Calculated properties

SnCSi6 (space group Cm); HISS; theoretical bandgap 0.00 eV
GaSc2N3 (space group C2/c); evGW0@r²SCAN; theoretical bandgap 2.02 eV
gamma titanium aluminide, uniaxial ε_[001] = -3%, ε_⊥ = 0; hybrid DFT (HSE06); theoretical bandgap 0.00 eV [expt.: unstrained TiAl (phase not stated): band gap 0 eV (metallic, no gap)]
ZnBa2H6 (space group P-3m1); hybrid DFT (HSE06); theoretical bandgap 2.49 eV
PtBaGe3 (space group I4mm); HISS+SOC; theoretical bandgap 0.00 eV
sodium peroxide (NaO) (space group P-6m2); OFR2; theoretical bandgap 1.60 eV
Rh4As4SO3 (space group Cm); HISS; theoretical bandgap 1.70 eV
orthorhombic digallium triselenide; revTPSS; theoretical bandgap 0.83 eV [expt.: Ga2Se3 (phase not stated): band gap 1.9 eV]
CrMo2Ir6Zn3 (space group Cmmm); hybrid DFT (HSE06); theoretical bandgap 0.00 eV
wurtzite ZnS (space group P63mc), +2.25% uniaxial strain along [1-100], other dimensions held; PBEsol+D3(BJ); theoretical bandgap 1.95 eV [expt.: unstrained ZnS (2H, P63mc): band gap 3.91 eV (2 K, gap at Gamma)]
SnNiZr4 (space group I422); DFT (r2SCAN); theoretical bandgap 0.00 eV
CuCsSi2 (space group P42/mmc); RS-DDH; theoretical bandgap 1.71 eV
Ca2NbO4 (space group I4/mmm); SCAN+rVV10; theoretical bandgap 0.00 eV
ellisite (Tl3AsS3); PBE0; theoretical bandgap 2.24 eV
Cd4Se3Te (space group Cmmm); hybrid DFT (HSE06); theoretical bandgap 0.00 eV
Ni4LaSc (space group F-43m); hybrid DFT (HSE06); theoretical bandgap 0.00 eV